First-principles data

Pca2_1 HfO2:(La,Sc) with 3.12% La and 3.12% Sc on the cation sublattice and 1.56% charge-compensating V_O on the O sublattice, stress-free cell, one SQS of composition Hf30LaScO63, uniform +P to -P reversal, polar ↔ spacer layers by r2SCAN meta-GGA (remark: the same calculation in r2SCAN+rVV10 missed its lab check; another path to the same state is lower; real films switch at far lower fields) → forward intrinsic coercive field (maximum-slope estimate from the switching path) 14.0 MV/cm, intrinsic coercive field for backward switching, from the steepest slope of the energy path 12.3 MV/cm
gas-phase reaction HfCp2Cl2 + HOSiH2OSiH2OH → Hf(OSiH2OSiH2OH)Cp2Cl + HCl, second reactant: a molecular model of a pair of neighbouring silanols; surface modeled: silica by transition-state theory with Eckart tunneling on ωB97M-V//ωB97X-D3(BJ) (remark: not checked against measurements; a proton relay through the neighboring OH wasn't searched, and can be far lower; a lower saddle may exist; overstated, as the saddle lies below the reactants) → common logarithm of the high-pressure limiting rate coefficient in cm³ molecule⁻¹ s⁻¹ at 100 °C -15.8, common logarithm of the high-pressure limiting rate coefficient in cm³ molecule⁻¹ s⁻¹ at 200 °C -16.2, common logarithm of the high-pressure limiting rate coefficient in cm³ molecule⁻¹ s⁻¹ at 300 °C -16.4, common logarithm of the high-pressure limiting rate coefficient in cm³ molecule⁻¹ s⁻¹ at 400 °C -16.6
ZnInGaO4 (R3m), substitutional Hf impurity at the Ga site, at the chemical-potential limit giving the lowest formation energy, Δμ(Hf) = -5.26 eV, Δμ(Ga) = -0.8 eV (elemental references) by r²SCAN with HSE06 band edges (remark: not checked against measurements) → formation energy (charge +1, Fermi level at VBM) -1.93 eV, defect formation energy with E_F halfway between the VBM and CBM -0.42 eV
bare W(110) substrate, ordered monolayer of the phosphonic acid C10H6F17O3P (R-PO(OH)2 → RPO3* + H2, R = 1H,1H,2H,2H-perfluorodecyl) by r²SCAN+rVV10 on rev-vdW-DF2 geometries (remark: not checked against measurements; a small difference, which magnifies errors) → differential reaction energy per molecule from 2.36 to 2.83 molecules/nm² (negative = favorable) -4.4 eV, differential reaction energy per molecule from 2.83 to 3.54 molecules/nm² (negative = favorable) -4.7 eV
Si(110) surface with its remaining dangling bonds terminated by H, reaction SiCl4(g) → SiCl3* + Cl* (dissociative adsorption) at two top atoms that surface each other across a trough (bare Si and bare Si), periodic surface cell, 1.25 nm² by transition-state theory on RPBE//r²SCAN+rVV10 (remark: r2SCAN+rVV10 missed its lab check on barriers) → log10 of the gas-surface reaction rate in s⁻¹ per free site at a reactant gas pressure of 1 Torr and 400 °C -5.7, log10 of the gas-surface reaction rate in s⁻¹ per free site at a reactant gas pressure of 1 Torr and 600 °C -3.9, log10 of the gas-surface reaction rate in s⁻¹ per free site at a reactant gas pressure of 1 Torr and 800 °C -2.7, log10 of the gas-surface reaction rate in s⁻¹ per free site at a reactant gas pressure of 1 Torr and 1000 °C -1.9
isolated neutral S–Ag atom pair, lowest electronic state found, head-on collision, vs. center-of-mass energy by scalar-relativistic MP2 (remark: not checked against measurements) → classical turning point at 1000 eV 0.556 Å, classical turning point at 3000 eV 0.3796 Å
single Ag atom adsorbed on Ru(0001) with a monolayer of H in the fcc hollow sites by rev-vdW-DF2 (remark: the same calculation in r2SCAN+rVV10 missed its lab check on metal adatoms) → adsorption energy relative to the free atom (negative = bound) -1.719 eV
SiMe3(NHSiMe3) adsorbed on hydroxylated monoclinic HfO2(-111), with 2.3 terminal OH and 2.3 bridging OH per nm², molecularly adsorbed at 0.76 per nm² by HSE06-D3//r²SCAN+rVV10 (remark: not checked against measurements) → E_slab+ads − E_slab − E_ads,free -1.49 eV
RhZn (Pm-3m), r2SCAN structure by LAK + Boltzmann transport with a constant mean free path (remark: not checked against measurements) → transverse orbital magnetoresistance Δρ/ρ at Bλ = 100 T nm (averaged over three axes) 0.20 %, transverse orbital magnetoresistance Δρ/ρ at Bλ = 1000 T nm (averaged over three axes) 8.8 %, relative resistivity change from orbital motion in a longitudinal magnetic field, averaged over three axes at Bℓ = 100 T nm 0.075 %, relative resistivity change from orbital motion in a longitudinal magnetic field, averaged over three axes at Bℓ = 1000 T nm 2.0 %
Hf0.5Zr0.5O2 with the antipolar Pbca structure, film constrained in plane to the (001) net of the polar phase, biaxially strained by +2%, own lowest-energy orientation, alloy modeled by one Hf16Zr16O64 SQS by r²SCAN+rVV10 → effective coordination number of hafnium 6.8, mean bond length around Hf 2.150 Å, effective coordination number of zirconium 6.8, mean bond length around Zr 2.162 Å, effective coordination number of oxygen 3.4, mean bond length around O 2.153 Å
reaction Ti(N(CH3)2)CpN* + H* → TiCpN* + HN(CH3)2* on N/Ti-terminated TiN(100) by r²SCAN+rVV10//rev-vdW-DF2 (remark: this method puts whole depositions too far uphill) → reaction energy for separately adsorbed reactants and products 0.84 eV
CCl4/α-cristobalite SiO2(101), single-silanol density 4.9 nm⁻², molecularly adsorbed at 0.61 per nm² by rev-vdW-DF2//r²SCAN+rVV10 (remark: the same calculation in r2SCAN+rVV10 missed its lab check) → E_slab+ads − E_slab − E_ads,free -0.34 eV
gas-phase dissociation GeH3(NMe2) → GeH3 + NMe2 by CCSD(T)//ωB97X-D3(BJ) (remark: not checked against measurements) → D_0 3.09 eV
half-Heusler MgNiSb, DFT-r2SCAN optimised crystal structure by PBEsol + Boltzmann transport with a constant mean free path (remark: the same calculation in r2SCAN missed its lab check) → ordinary R_H (295 K, B → 0) 2.07 ×10⁻¹⁰ m³/C
Si3N4(0001) (β phase, NH2: 6.0 nm⁻², NH: 6.0 nm⁻²), I atom (in HfI3; bonded to Hf; accepting an H bond from N; one of 3 alike) of the adsorbed product of the step N-H* + HfI4 → N-HfI3* + HI, adsorbed at a surface density of 0.67 × 10¹⁴ per cm² by r²SCAN on r²SCAN+rVV10 geometries (remark: the product may have lower forms) → net Bader charge of the iodine atom in the ground state -0.62 e, Bader charge on core-ionised I, counting the hole's positive charge 0.08 e, gain in QTAIM electron population of the adsorbate due to the core hole (exaggerates the charge transfer) 0.22, range of initial-state I 3d5/2 core-level shifts among like atoms (max − min) 0.53 eV
lutetium and niobium co-doped Hf0.5Zr0.5O2, monoclinic P21/c polymorph, 12.5% and 12.5% of cation sites respectively, zero stress, one Hf12Zr12Lu4Nb4O64 special quasirandom structure (SQS) by GGA-PBEsol (remark: not checked against measurements) → pseudocubic short-axis length 5.112 Å, length of the middle pseudocubic axis 5.198 Å, long-axis lattice parameter of the pseudocubic cell 5.283 Å
CH2OH* dissociation into CH2* and OH* on Ir(211) by optB88-vdW//rev-vdW-DF2 (remark: the same calculation in rev-vdW-DF2 missed its lab check) → forward activation barrier from the adsorbed reactant 0.48 eV
tetragonal ZrO2, interstitial Ag atom by r²SCAN with HSE06 band edges (remark: a lower state may be missing; a charge may not be stable) → no-phonon line energy for electron trapping by the defect in charge state +2 4.19 eV, E_rel (e⁻ capture at q = +2) 1.09 eV, average vibrational quantum for electron capture by a centre of charge +2 55 meV, Huang–Rhys factor S (lower bound, electron capture, q = +2) 19.8, classical energy barrier to non-radiative electron capture by the defect in charge state +2 2.21 eV, emission FWHM at 300 K for electron capture in charge state +2 0.65 eV
hydroxylated α-Al2O3(1-102), with 4.1 terminal OH and 4.1 bridging OH per nm², surface Al atom (bonded to 6 O; 1.5 Å below the surface's top heavy atom; one of 5 alike) by PBEsol ΔSCF on r²SCAN+rVV10 geometries (remark: its calibration, in a metal, may not carry over) → aluminum 2p3/2 ionisation energy referred to the vacuum level and calibrated against one measured line 78.90 eV
Ta (Im-3m), (111) equi-biaxial tensile straining with free Poisson relaxation perpendicular to the plane by r2SCAN meta-GGA → biaxial modulus in the linear elastic regime 296 GPa
aqueous cleavage of the Si-As bond of SiH2(OH)-AsH2 (a cluster model of arsenic-doped silicon) by F⁻, explicit solvation by 3 further H2O, 1 mol dm⁻³ etchant, by an associative mechanism by r²SCAN-D4/SMD//B3LYP-D4 (remark: this method missed its lab check) → free energy of activation ΔG_act (25 °C, max. rise from reactants or any prior minimum) 39.2 kJ mol⁻¹, lg(k/s⁻¹) per bond from Eyring theory at 25 °C and c(etchant) = 1 mol/L 5.9
amorphous In-Ga-Zn oxide (In:Ga:Zn = 1:3:6), Ga atom (neighbours O at 1.86, 1.88, 1.92, 1.95 and 2.07 Å; nearest metal Zn at 2.79 Å; 4.07 Å from the defect) at an O vacancy (charge +1; the missing O was bonded to 2 Ga and 1 Zn; nearest metals Ga at 1.6 Å, Ga at 1.8 Å, Zn at 2.5 Å, Ga at 3.4 Å and Zn at 3.5 Å) by LAK on r²SCAN geometries (remark: a learned potential made the glass; this form is never the stable one in HSE06) → s-orbital spin population in the atom's PAW sphere -0.001 electrons, p-electron spin moment of the atom within its PAW sphere -0.002 electrons, n_d↑ − n_d↓ in the atom's PAW sphere 0.000 electrons
self-adsorbed Mo atom on the (310) plane of body-centred cubic Mo, unreconstructed by GGA-PBEsol (remark: the same calculation in r2SCAN missed its lab check) → activation energy for migration along [001] 1.74 eV, diffusion activation energy (formation + migration) along [001] 2.12 eV, migration barrier perpendicular to [001] 2.38 eV, total diffusion barrier perpendicular to [001] (formation energy plus migration barrier) 2.76 eV
amorphous In-Zn oxide (In:Zn = 1:5), Zn atom (bonded to 4 O; 2.85 Å from the defect) at interstitial H (charge -1; as a hydroxyl; nearest metals Zn at 2.3 Å, Zn at 2.3 Å, In at 2.5 Å, Zn at 2.6 Å and Zn at 2.6 Å) by r2SCAN meta-GGA (remark: not checked against measurements; a learned potential made the glass; it may ionize in a larger cell; metals trap two of the electrons, and in HSE06 such forms are almost never as stable as charge +1; includes a lasting rearrangement of the glass; without the cell's charged background, about 0.2 eV higher per unit of positive charge; with the core hole its sign may differ) → Zn 1s binding energy shift without final-state effects, relative to the Zn average in the defect-free film 0.29 eV, defect-induced initial-state shift in the Zn 1s binding energy of the same atom -0.26 eV
gas-phase reaction HfCl2(OH)2 → HfCl(OH)2 + Cl by a collision-limit estimate on r²SCAN-D4//PBE0-D3(BJ) (remark: not checked against measurements) → log10 of the upper-bound first-order rate constant (s⁻¹) in the high-pressure limit at 200 °C -39.7, log10 of the upper-bound first-order rate constant (s⁻¹) in the high-pressure limit at 300 °C -29.9, log10 of the upper-bound first-order rate constant (s⁻¹) in the high-pressure limit at 400 °C -23.0
the hcp Ru(0001) / 7.2 O atoms per nm² / CsCl-type RuAl(110) junction, listed from the bottom up, matched at 15:8 surface cells, strained by up to 2%, close-packed rows parallel by LDA + Landauer transport (remark: the same calculation in r2SCAN missed its lab check on sharp joins of pure metals; an idealized interface; its magnetic state is unsure; a lower structure may exist) → spin-up resistance-area product 3.19 fΩ m², spin-down channel area-specific resistance 3.19 fΩ m²
amorphous indium zinc oxide (In:Zn = 1:1 in atomic ratio) with interstitial hydrogen, +1 charge state, OH with O bonded to Zn×2 (1.96/2.05 Å) and In (2.25 Å), d(H···O) = 2.06 Å to the next O by r2SCAN meta-GGA (remark: a learned potential made the glass; this method's wavenumbers just missed their lab check) → harmonic O-H stretching frequency 3535 1/cm, length of the O–H bond 0.976 Å, Bader net charge on hydrogen 0.60 e
BP (F-43m), substitutional S solute on the P site at a coherent (111) twin boundary, twinned by rotation, not reflection, net charge +1 by r²SCAN (VASP) → sulfur Bader net charge at the nearest site to the fault plane -1.2 e, d_min(S–B) at the site closest to the fault plane 1.991 Å, S off-site displacement (site nearest the fault plane) 0.00 Å, Bader charge on S in the bulk-like region far from the fault -1.2 e, distance from S to its nearest B neighbor in the bulk-like region far from the fault 1.988 Å, off-center displacement of S far from the fault 0.00 Å
RP Sr2ZrO4, Pbca (No. 61), (001) film strained biaxially by -2% by r²SCAN+rVV10 (remark: not checked against measurements) → energy of the strained cell relative to the stress-free cell 15.5 meV per formula unit, mean in-plane stress (positive for tension) -1.2 GPa
atomic H adlayer on the Ni/Si-terminated NiSi(010) surface (b < a < c), cell cross-section 1.16 nm^2 by optB88-vdW//rev-vdW-DF2 (remark: not checked against measurements) → E_form per adsorbate (mean, 0.9 nm⁻², H2(g) reference) -0.45 eV, E_form per adsorbate (mean, 3.5 nm⁻², H2(g) reference) -0.47 eV, E_form per adsorbate (mean, 6.9 nm⁻², H2(g) reference) -0.47 eV, E_form per adsorbate (mean, 10.4 nm⁻², H2(g) reference) -0.35 eV, E_form per adsorbate (mean, 13.9 nm⁻², H2(g) reference) -0.26 eV, E_form per adsorbate (mean, 17.3 nm⁻², H2(g) reference) -0.14 eV
Al substituting for Cu at the coincidence interface of Al-terminated θ-CuAl2(001) with Ti(0001), one antisite atom per 1.08 nm², matched at 3:15 surface cells, rotated by 15°, Ti strained by 0.1% and -3.6% by r2SCAN meta-GGA (remark: not checked against measurements; an idealized interface, with no sites tried inside the Ti; the partner has distorted; the host has moments that may be an artifact; the interface was relaxed in a higher electronic state; the antisite atom relaxes over 1 Å off that site) → minimum segregation energy over all sites, relative to a substitutional site in bulk CuAl2 (negative if bound) -0.65 eV
reaction Co(tmeda)Cl2* + H* → Co(tmeda)Cl* + HCl* on Si-terminated CoSi2(111), tmeda: tetramethylethylenediamine by RPBE//rev-vdW-DF2 (remark: this method puts whole depositions too far uphill) → reaction energy for separately adsorbed reactants and products 0.44 eV